interstitially incorporated C close to where the SiO2 film meets the 4H-SiC(1-100) substrate, on the amorphous SiO2 side of interface 1 at 1.0 Å, 1 C + 1 O neighbours in the +2 state and 1 O in the -2 state; HSE06 hybrid DFT (remark: one site in one model; includes a wider rearrangement of the stack; its rebonding leaves an atom further out short of a bond; this method missed its lab check); vertical charge transition level (charge +1 to 0) above the valence-band maximum of 4H-SiC: 2.15 eV; lattice relaxation energy following the vertical +1 → 0 transition: 0.65 eV; ΔQ (+1/0): 1.6 amu^½ Å
Si on C's site near the interface of Al2O3 on 4H-SiC(0001), 3.2 Å into the 4H-SiC from interface 2, the C face, (000-1), of 4H-SiC against Al2O3, at a site bonded to 4 Si; HSE06 hybrid DFT (remark: one site in one model; this method missed its lab check); vertical charge transition level (charge +1 to 0) above the valence-band maximum of 4H-SiC: 0.74 eV; lattice relaxation energy following the vertical +1 → 0 transition: 0.38 eV; vertical charge transition level (charge 0 to +1) above the valence-band maximum of 4H-SiC: 0.06 eV; lattice relaxation energy following the vertical 0 → +1 transition: 0.29 eV; ΔQ (+1/0): 0.9 amu^½ Å